First-principles data

r²SCAN predicts that chromium phosphide (CrP) (P-6m2) (spin-orbit: if heavy) has a phonon-limited resistivity at 300 K along the most conductive direction (r2SCAN, with any spin-orbit correction) of 21.26 μΩ-cm, a resistivity anisotropy ρ_max/ρ_min (r2SCAN, with any spin-orbit correction) of 1.02, a phonon contribution to the resistivity at 77 K from Ziman's formula with the r2SCAN functional and any spin-orbit coupling (SOC) correction of 1.73 μΩ-cm, a r2SCAN phonon-limited temperature coefficient of resistivity α at 300 K with any correction for spin-orbit coupling of 0.414 % per K, an electron transport relaxation time τ_tr at 300 K (Drude model, r2SCAN, incl. any SOC correction) of 12.0 fs and a plasma frequency (r2SCAN, with any SOC correction) of 4.37 eV.

r²SCAN gives Sc2BeSi3 (P6/mmm) (spin-orbit: if heavy) a phonon-limited resistivity at 300 K along the most conductive direction (r2SCAN, with any spin-orbit correction) of 17.96 μΩ-cm, a resistivity anisotropy ρ_max/ρ_min (r2SCAN, with any spin-orbit correction) of 1.60, a phonon contribution to the resistivity at 77 K from Ziman's formula with the r2SCAN functional and any spin-orbit coupling (SOC) correction of 1.77 μΩ-cm, a r2SCAN phonon-limited temperature coefficient of resistivity α at 300 K with any correction for spin-orbit coupling of 0.421 % per K, an electron transport relaxation time τ_tr at 300 K (Drude model, r2SCAN, incl. any SOC correction) of 27.0 fs and a plasma frequency (r2SCAN, with any SOC correction) of 2.97 eV.

r²SCAN gives MgZr2H6 (P-3m1) (spin-orbit: if heavy) a phonon-limited resistivity at 300 K along the most conductive direction (r2SCAN, with any spin-orbit correction) of 16.78 μΩ-cm, a resistivity anisotropy ρ_max/ρ_min (r2SCAN, with any spin-orbit correction) of 827.16, a phonon contribution to the resistivity at 77 K from Ziman's formula with the r2SCAN functional and any spin-orbit coupling (SOC) correction of 3.74 μΩ-cm, a r2SCAN phonon-limited temperature coefficient of resistivity α at 300 K with any correction for spin-orbit coupling of 0.396 % per K, an electron transport relaxation time τ_tr at 300 K (Drude model, r2SCAN, incl. any SOC correction) of 23.4 fs and a plasma frequency (r2SCAN, with any SOC correction) of 2.88 eV.

r²SCAN gives Zr3Nb2Ge3 (P63/mcm) (spin-orbit: if heavy) a phonon-limited resistivity at 300 K along the most conductive direction (r2SCAN, with any spin-orbit correction) of 32.97 μΩ-cm, a resistivity anisotropy ρ_max/ρ_min (r2SCAN, with any spin-orbit correction) of 3.31, a phonon contribution to the resistivity at 77 K from Ziman's formula with the r2SCAN functional and any spin-orbit coupling (SOC) correction of 9.08 μΩ-cm, a r2SCAN phonon-limited temperature coefficient of resistivity α at 300 K with any correction for spin-orbit coupling of 0.366 % per K, an electron transport relaxation time τ_tr at 300 K (Drude model, r2SCAN, incl. any SOC correction) of 10.8 fs and a plasma frequency (r2SCAN, with any SOC correction) of 2.71 eV.